{"formula": "clean NiSi(010) slab (Miller indices referred to the Pnma cell with b shortest)", "case": "surface Ni atom (bonded to H and 4 Si, and to Si of the adsorbate; 0.1 Å above the adsorbate-free surface's top heavy atom) beside reacted trisilylamine (split into H7NSi3 (on Ni and Si), H (on Si) and H (on Ni)), at a coverage of 0.89/nm²", "xc": "PBEsol ΔSCF on r2SCAN+rVV10 geometries", "remark": "its lab check passed, but had no case like this; the thin slab distorts; the surface is metastable, as it has a lower form; other products may be lower", "ΔE_B(Ni 2p3/2) relative to the substrate line [eV]": -0.47}